Formula & Symmetry & Case & Method & Remark & Result \\
\hline
P42/nmc-phase Hf$_{0.5}$Zr$_{0.5}$O$_{2}$ with 3.12% Si cation substitution and uncompensated vacancies on 1.56% of the O sites & - & fully relaxed Zr$_{16}$Hf$_{15}$SiO$_{63}$ supercell, one special quasi-random structure & r2SCAN+rVV10 & - & mean Bader charge of Si 3.30 e; mean Bader charge of Hf 2.74 e; mean Bader charge of Zr 2.62 e; mean Bader charge of O -1.37 e \\
interstitial H near the Si(001)/Si$_{3}$N$_{4}$ interface & - & depth 0.3 Å in Si (interface 2), bonded to 1 N in charge state +1 and to 1 Si in charge state -1 & DFT-HSE06 & one site in one model; shallow levels aren't counted & stable charge with the Fermi level at the VBM of Si 1 e; stable charge with the Fermi level at the CBM of Si -1 e \\
monoclinic ZrO$_{2}$ & - & defect pair of an interstitial H atom and O-site C ($\mathrm{H_{i}}$–$\mathrm{C_{O}}$), charge +1, at a 3-fold site of O, C1 symmetry, local vibrational mode: the 2nd highest of 3, a bend or wag of H across its bond to C & RPBE at r2SCAN's lattice & - & harmonic wavenumber 1332 cm-1 \\
amorphous In-Zn oxide (In:Zn = 2:1) & - & In atom (bonded to 5 O; 2.68 Å from the defect) at an O vacancy holding two H (charge +2; as one H on metal and a hydroxyl; the missing O was bonded to 4 In; nearest metals In at 2.1 Å, In at 2.2 Å, In at 2.7 Å, In at 3.1 Å and In at 3.5 Å) & DFT-r2SCAN & such values missed their lab check, which had only other elements; a learned potential made the glass & quadrupole coupling C_Q of ¹¹⁵In 251 MHz; field-gradient asymmetry η 0.84 \\
clean NiSi(010) (Pnma setting, b the shortest axis) & - & surface Si atom (bonded to 4 Ni, and to O of the adsorbate; level with the adsorbate-free surface's top heavy atom) beside intact adsorbed O2, adsorbate coverage of 0.89 per nm² & r2SCAN+rVV10 & the thin slab distorts; the surface is metastable, as it has a lower form; at best metastable, as a reacted form is lower & shortest bond length Si-Ni 2.27 Å; longest bond length Si-Ni 2.36 Å; bond length Si-O (to the adsorbate) 1.70 Å \\
silanol-terminated SiO$_{2}$ (α-cristobalite, (101) face) with 4.9 single ≡Si–OH sites per nm² & - & Hf atom (in Br2H2HfN; bonded to N and 2 Br, and to 2 O of the surface) of the adsorbed product of the step O-HfBr3* + NH3 → O-HfBr2(NH2)* + HBr (earlier: HfBr4 binds at O-H and loses Br as HBr), adsorbate coverage of 0.61 per nm² & PBEsol ΔSCF on r2SCAN+rVV10 geometries & its lab check passed, but had no case like this; its calibration, in a metal, may not carry over; the product may have lower forms; less sure for a transition metal in a compound & core-level Hf 4f7/2 binding energy (from the vacuum level of the adsorbate-free surface, calibrated to one measured line) 22.51 eV \\
low-density amorphous structure of InGaZnO$_{4}$ at 5.24 grams per cubic centimetre & - & O atom (bonded to 2 In and 1 Ga at 1.83 to 2.21 Å), undefected host, quenched structure no. 7 & HSE06 on r2SCAN geometries & such values missed their lab check; a learned potential made the glass & quadrupole coupling C_Q of ¹⁷O 5.88 MHz \\
isolated Mo adatom at an Cu-alloyed close-packed step edge on Mo(110) (Cu in alternate edge sites) & - & - & r2SCAN+rVV10 & this method missed its lab check on metal adatoms; the slab's magnetism may be an artefact; the added element's arrangement is assumed; one such structure, met by chance & adsorption energy from the free atom, once it has entered or rearranged the surface -5.919 eV \\
substitutional Mn at the Ni site of the Σ5 (310)[001] symmetric tilt grain boundary in CsCl-type NiAl & - & 0.78 nm² per solute atom & DFT-r2SCAN & not checked against measurements; the host has moments that may be an artifact & Rice-Wang change in the work of separation per solute atom (negative if embrittling) (solute at its most stable site on either fracture surface) -0.69 eV; change in the work of separation per area (solute at its most stable site on either fracture surface) -0.14 J/m²; free-surface segregation energy from a substitutional site in bulk NiAl (negative if bound) (solute at its most stable site on either fracture surface) -1.39 eV \\
(110)-oriented silicon in which every top surface atom carries one H atom & - & etch step (*Si)(*SiH)SiF2 + HF(g) → (*SiH)SiF3 + *SiH (HF breaking the Si-Si back bond; once the site has reacted with 1 HF), simulation box with 1.25 nm² in-plane area & transition-state theory on HSE06-D3(BJ)//r2SCAN+rVV10 with a CCSD(T) cluster correction & r2SCAN+rVV10 missed its lab check on barriers; a higher saddle may lie on the way & log10 of the rate of crossing the barrier in s⁻¹ (from the gas at 1 Torr, per free site, 25 °C) -19.2; log10 of the rate of crossing the barrier in s⁻¹ (from the gas at 1 Torr, per free site, 250 °C) -9.8; log10 of the rate of crossing the barrier in s⁻¹ (from the gas at 1 Torr, per free site, 600 °C) -4.7; log10 of the rate constant of crossing the barrier in s⁻¹ (from the adsorbed state, 25 °C) -13.2; log10 of the rate constant of crossing the barrier in s⁻¹ (from the adsorbed state, 250 °C) -2.6 \\
CH$_{2}$CHC(ads) → CHCHC(ads) + H(ads) on ε-TaN(10$\bar{1}$1) (N termination) & - & - & optB88-vdW//rev-vdW-DF2 & not checked against measurements & reaction energy (each species adsorbed separately) -0.18 eV \\
reaction Ni(dmap)* → Ni(CH3N(CH2)CH2CH(CH3)O)* + H* on Ni-terminated δ-Ni2Si(100) (axes b < a < c) & - & dmap: 1-dimethylamino-2-propoxide & rev-vdW-DF2 & the barrier may be too low, as DFT didn't follow the whole path & C-H distance in the transition state (breaking bond) 1.51 Å; magnitude of the transition state's imaginary frequency (rigid slab) 786 cm-1; net Bader charge on the adsorbate in the transition state -0.53 e; zero-point correction to the forward barrier -0.18 eV \\
clean GaAs(110) & - & reaction Mg(C5H5)2(g) → MgC5H5* + C5H5* (dissociative adsorption; MgC5H5 goes to the Ga atom and C5H5 to the As atom) at two top atoms that surface each other across a trough (bare Ga and bare As), 1.35 nm² cell & transition-state theory on HSE06-D3(BJ)//r2SCAN+rVV10 & r2SCAN+rVV10 missed its lab check on barriers; a lower path may exist & log10 of the rate constant of crossing the barrier in s⁻¹ (from an intermediate, 400 °C) -5.7; log10 of the rate constant of crossing the barrier in s⁻¹ (from an intermediate, 550 °C) -2.2; log10 of the rate constant of crossing the barrier in s⁻¹ (from an intermediate, 700 °C) 0.2 \\
a-Al$_{2}$O$_{3}$ with an OH site density of 7.2 sites/nm² & - & reaction O-H* + MoCl5 → O-MoCl4* + HCl at a full inhibitor layer of methanethiol (bound by MeSH + OH* → CH3S* + H2O; 4.5 per nm²), less one molecule per cell,, 1.11 nm² of surface per supercell & rev-vdW-DF2//r2SCAN+rVV10 & not checked against measurements; an unconfirmed saddle; one patch of a glass that a learned potential made; the slab has a lower form & transition-state energy (relative to the separated reactants) 0.50 eV; activation barrier (from the adsorbed state) 2.03 eV; shift of the transition-state energy by the inhibitor (inhibited less uninhibited surface, each at its best site) 1.51 eV \\
clean Rh(111) & - & reaction ZnEt2 → ZnEt* + Et* (dissociative adsorption), slab model with a 0.99 nm² lateral cell & RPBE//r2SCAN+rVV10 & not checked against measurements; its electronic state is in doubt; r2SCAN+rVV10's magnetism here may be an artefact & reaction energy (from the separated reactants to the product) -0.70 eV; reaction energy (from the separated reactants to the product, at the best site found) -0.93 eV \\
tetragonal Nb$_{4}$N$_{3}$ & I4/mmm & $\mathrm{Cu_{i}}$ diffusion & RPBE on r2SCAN geometries & not checked against measurements; a lower path may be missing & migration barrier (within the (001) plane) 3.53 eV; upper bound on the migration barrier (in all three dimensions) 4.91 eV; solution energy at the highest saddle (against bulk Cu) 6.43 eV \\
amorphous HfO2 with 6.7 OH per nm² & - & reaction [C6H6N]* + Hf(MeCp)2Me(OMe) → Me* + [C6H6N]Hf(MeCp)2(OMe) (Hf(MeCp)2Me(OMe) = methoxo(methyl)bis(methylcyclopentadienyl)hafnium) at a full inhibitor layer of aniline (bound by aniline + OH* → C6H6N* + H2O; 4.2 per nm²), less one molecule per cell,, 1.19 nm² cell, gas at 10 Pa & transition-state theory on ωB97M-V//r2SCAN+rVV10 & not checked against measurements; one patch of a glass that a learned potential made; with estimated vibrations & log10 of the net rate per site in s⁻¹, ignoring competing reactions (150 °C) -18.2; log10 of the net rate per site in s⁻¹, ignoring competing reactions (250 °C) -15.5; log10 of the net rate per site in s⁻¹, ignoring competing reactions (350 °C) -13.6 \\
cyclopentadienyl dissociation to cyclo[CCHCHCHCH] + H on CoAl(110) (Al/Co-terminated, all species adsorbed) & - & - & rev-vdW-DF2 & not checked against measurements & reaction energy (each species adsorbed separately) 0.20 eV \\
H/Ru(0001) (1 ML, fcc hollow) & - & surface Ru atom (bonded to 3 H and 9 Ru, and to Co of the adsorbate; level with the adsorbate-free surface's top heavy atom) beside reacted Co(CO)3(NO) (turned into C3HCoNO4 (with H from the slab, on H and Ru)), adsorbate coverage of 0.99 per nm² & r2SCAN+rVV10 & other products may be lower & shortest bond length Ru-H 1.81 Å; longest bond length Ru-H 1.84 Å; shortest bond length Ru-Ru 2.64 Å; longest bond length Ru-Ru 2.74 Å; bond length Ru-Co (to the adsorbate) 2.98 Å \\
reaction Ti(N(CH3)2)3(Cp)* → Ti(CH3NCH2)(N(CH3)2)2(Cp)* + H* on Al-terminated γ-TiAl(110) & - & - & r2SCAN+rVV10//rev-vdW-DF2 & this method puts whole depositions too far uphill; the slab's lower magnetic state isn't used & reaction energy (each species adsorbed separately) -0.21 eV \\
an O vacancy near the interface of amorphous HfO2 on amorphous In2O3 & - & 1.3 Å into the amorphous In2O3 from interface 1, total charge +2, reaction: H in the O vacancy + H on a nearby anion → the vacancy + H2 & HISS & one path at one site in one model; the reactants have a lower arrangement; not checked against measurements & forward barrier 0.67 eV; reaction energy (final less initial state) 0.33 eV \\
orthorhombic Ta$_{3}$N$_{5}$ & Cmcm & N-site Si (SiN), Wyckoff position 8f, coordinated by 4 Ta at 2.12 Å on average & DFT-r2SCAN & a lower state may be missing & unpaired electrons (charge +7) 0.0; unpaired electrons (charge +5) 0.0; unpaired electrons (charge +3) 0.0; unpaired electrons (charge +2) 1 \\
Si(nPr)Cl3 adsorbed on β-Si3N4(0001) with 6.0 F and 6.0 NH per nm² & - & adsorbed as the whole molecule, 0.67 per square nanometre & ωB97M-V//r2SCAN+rVV10 & not checked against measurements & adsorption energy (negative if bound) -0.57 eV \\
polar orthorhombic (Pca21) Hf0.5Zr0.5O2 with Ca on 6.25% of the cation sites and Nb on 12.5% of the cation sites & - & stress-free, one quasi-random Hf13Zr13Nb4Ca2O64 cell, uniform polarization reversal through the tetragonal structure & r2SCAN+rVV10 & this method missed its lab check; the tetragonal structure is no minimum here, so the path may pass by others; real films switch at far lower fields & intrinsic coercive field from the path's steepest slope (forward) 10.0 MV/cm; intrinsic coercive field from the path's steepest slope (backward) 13.4 MV/cm \\